Formula  Symmetry  Case  Functional  net Bader charge of the Os atom in the transition state [e]  Os magnetic moment at the saddle point [μ_B]  V_rel (saddle point) [Å3]  Closest Os-B contact in the saddle-point configuration [Å]  Closest Os-Nb contact in the saddle-point configuration [Å]
NbB2  P6/mmm  Os migration by the interstitial mechanism  DFT-r2SCAN  -0.62  0  26.7  2.05  2.15